{"formula": "GaN(10-10) surface with every topmost Ga capped by one OH and every topmost N by one H", "case": "surface O atom (bonded to Ga, and to Hf of the adsorbate; accepting an H bond from N; 0.1 Å below the adsorbate-free surface's top heavy atom) beside reacted Hf(NMe2)4 (split into C6H18HfN3 (on O) and C2H7N (with H from the slab, with no bond to the surface)), coverage 1.01 per nm²", "xc": "r2SCAN+rVV10", "remark": "other products may be lower", "oxygen–gallium bond length [Å]": 1.79, "distance from surface O to the bonded Hf atom of the adsorbate [Å]": 2.02, "H-to-acceptor distance in the hydrogen bond received from nitrogen [Å]": 2.05}